PBEsol gives cubic ZrS2 (zirconium disulfide) (Pa-3) (remark: doubtful: it includes the strain energy of another functional's geometry) an energy relative to the Fm-3m structure of 18.60 meV/atom.
MACE-MPA-0+D3(BJ) (machine-learned potential) gives tetragonal ordered BaZr0.5Ti0.5O3 (P4mm) an energy relative to the Fm-3m structure of 1.60 meV/atom.